{"compound": "ordered LaMg₁.₅Cd₂.₅", "space_group": "No. 38", "method": "PBEsol", "remark": "doubtful: the cell and its end members may not have kept one structure", "energy of mixing from LaCd4 and LaMg4 in the I4/mmm structure [meV/atom]": -30.59}